Computed values

According to PBEsol ΔSCF on r²SCAN+rVV10 geometries, a Cl atom (bonded to Si; Cl-Si 2.09 Å; one of 2 alike) of intact adsorbed SiCl4 on bare amorphous InGaZnO4 (coverage 0.86 per nm²) (remark: its lab check passed, but had no case like this; one small patch, and a learned potential made the glass; at best metastable, as a reacted form is lower) has a core-level Cl 2p3/2 binding energy (from the vacuum level of the adsorbate-free surface, calibrated to one measured line) of 205.05 eV.

According to PBEsol ΔSCF on r²SCAN+rVV10 geometries, a surface Cl atom (bonded to Si; 1.1 Å below the adsorbate-free surface's top heavy atom) beside intact adsorbed 1,3-dimethylimidazol-2-ylidene on Si(100)-(2×1) with two Cl atoms per dimer, one at each end (θ = 0.85 nm⁻²) (remark: a bond of the surface opens) has a core-level Cl 2p3/2 binding energy (from the vacuum level of the adsorbate-free surface, calibrated to one measured line) of 202.90 eV.